First-principles data

## 10 um, 5E16/cm3 doped 3C-C drift region
VASP (PBE) results
remark: an upper limit
log10 of the tunnelling current at breakdown: -20 A/cm²

## 20 µm thick 2H-SiC layer with a doping concentration of 4 × 10¹⁵ cm⁻³
VASP (mBJ) results
remark: an upper limit
log10 of the tunnelling current at breakdown: -20 A/cm²